Calculated properties

T2-MgAl2C2
functional: PBE
m_e*: 0.36 m0

SnZnO2 in P4mm, no. 99
functional: PBE+D3(BJ)
remark: doubtful
m_e*: 0.32 m0

MgZn2O3 in Cmc21, -1% uniaxial strain along [010]
functional: PBEsol
m_e*: 0.23 m0

GaInO3 in C2/m, no. 12
functional: vdW-DF-cx
m_e*: 0.16 m0

SnPtS4, 2D form, +2% uniaxial strain along a shortest lattice vector
functional: BLYP
m_e*: 0.61 m0

Sr3Zr2TiO9 in Cmmm, no. 65, +0.75% shear strain between [010] and [100]
functional: AM05
remark: doubtful: the cell may not be fully relaxed
m_e*: 0.61 m0

HfGe2SiO8 in Pmm2, no. 25
functional: PBE
m_e*: 0.35 m0

cubic perovskite potassium lead tribromide in Pm-3m, no. 221
functional: LDA
m_e*: 0.18 m0

SrPbTi2O6 in P4/mmm
functional: RPBE
remark: doubtful
m_e*: 0.65 m0

MgB2H8 in P42nm
functional: PBEsol
m_e*: 0.61 m0

magnesium titanate in P4mm, no. 99
functional: PBEsol
remark: doubtful
m_e*: 0.94 m0

CO2 in C2221
functional: PBEsol
m_e*: 1.75 m0

Ge5SiP6, 2D form, +2.4% biaxial strain in its plane
functional: PBEsol
m_e*: 0.26 m0

LaScO3 in P3m1
functional: mBJ
remark: doubtful
m_e*: 1.48 m0

zinc silicon nitride in R-3m, no. 166
functional: LDA
m_e*: 0.43 m0

Zr3HfO8 in Pmm2, +1.5% uniaxial strain along [100]
functional: WC
m_e*: 0.77 m0